DFT results

MACE-MPA-0+D3(BJ) (machine-learned potential) gives monoclinic nickel diphosphide (+0.8% biaxial strain in the (100) plane) a lowest optical-branch frequency at the BZ center (negative for an imaginary mode) of 165.5 cm⁻¹. LDA (VWN) gives ZrSiO in P4/nmm, #129 a DOS within ~0.2 eV of EF of 0.206 states/eV per atom.